| compound | symmetry | case | expt. | method | remark | result |
|---|---|---|---|---|---|---|
| AuCuGa2O4 (gold copper gallium oxide) | No. 187 | - | - | r2SCAN meta-GGA | - | a-axis lattice constant 2.986 Å; c 11.88 Å |
| intermetallic MoCr3Rh4 | No. 139 | - | - | DFT (PBEsol) | not the ground state | a-axis lattice constant 3.731 Å; c 14.85 Å; D_calc 10.67 g/cc; average nearest-neighbour interatomic distance 2.593 Å; minimum atomic pair distance r_min 2.577 Å |
| calcium fluorotitanate | No. 225 | - | - | r2SCAN meta-GGA | - | a-axis lattice constant 8.257 Å |
| Hf2Ta4C5 (hafnium tantalum carbide) | No. 12 | Si substituting for C (next to 6 Hf), 1-in-15 replacement | - | r2SCAN meta-GGA | - | a-axis lattice constant 6.114 Å; lattice constant b 3.501 Å; c 14.18 Å; ⟨d⟩ from the doped site to its 6 NNs 2.557 Å; lattice volume change on a per-atom basis 2.829 % |
| copper(II) metasilicate | No. 51 | Ge substituting for Cu, 1-in-6 replacement | - | r2SCAN+D3(BJ) | not the ground state | a-axis lattice constant 9.629 Å; lattice constant b 2.824 Å; c 4.671 Å; ⟨d⟩ from the doped site to its 4 NNs 2.064 Å; lattice volume change on a per-atom basis 10.71 % |
| alpha-lithium iridate | No. 12 | Bi substituting for Ir, 1-in-6 replacement | - | r2SCAN meta-GGA | - | a-axis lattice constant 5.341 Å; lattice constant b 8.720 Å; c 5.197 Å; ⟨d⟩ from the doped site to its 6 NNs 2.157 Å; lattice volume change on a per-atom basis 5.341 % |
| Zr2Ti3NbN6 (zirconium titanium niobium nitride) | No. 156 | Bi substituting for Zr (site 1 of 2), 1-in-8 replacement | - | r2SCAN meta-GGA | - | a-axis lattice constant 3.104 Å; c 15.43 Å; ⟨d⟩ from the doped site to its 6 NNs 2.417 Å; lattice volume change on a per-atom basis 1.724 % |
| tellurium(IV) oxide | No. 46 | - | TeO2 (P41212): density = 5.9 g/cm³ | HSE06 hybrid DFT | - | a-axis lattice constant 6.890 Å; lattice constant b 13.20 Å; c 4.580 Å; D_calc 5.090 g/cc; average nearest-neighbour interatomic distance 1.869 Å; minimum atomic pair distance r_min 1.848 Å |